Within PBEsol on HSE06 geometries, Hf on Al's site next to Zn on Al's site in wurtzite AlN (P63mc) (charge -1, spin 1/2, about Cs symmetry, nucleus: Al with 4 N at 1.87 to 1.91 Å, 3.26 Å from the atom with the most spin) is found to have a quadrupole coupling eQVzz/h of ²⁷Al of 3.17 MHz and a net spin on the atom (in its Voronoi cell) of 0.013 electrons.